{"formula": "trigonal Mg2Al2Se3Te2", "sg": "P-3m1, #164", "case": "neutral Te vacancy, pure-element reservoirs, 63-atom supercell", "xc": "LDA", "formation energy [eV]": 2.96}
{"formula": "tetragonal BaMg2PtSi", "sg": "I4mm, #107", "case": "neutral native Si interstitial, pure-element reservoirs, 25-atom supercell", "xc": "r²SCAN+SOC", "remark": "doubtful: it includes the strain energy of another functional's geometry", "formation energy [eV]": 0.91}